formula  system  method  minimum intra-cluster Al-Al bond length [Å]  d_min(Ta_surf) [Å]  Q_Bader of the cluster [e]  Hirshfeld-partitioned net spin moment on the supported cluster [μB]  metal–support adhesion energy of the whole cluster, with the free cluster held in its adsorbed shape (positive if bound) [eV]
a 4-atom Al cluster on bare θ-TaN(0001), ending in Ta  lowest flat-lying form  GGA-PBEsol  2.53  2.65  0.26  0.0  11.29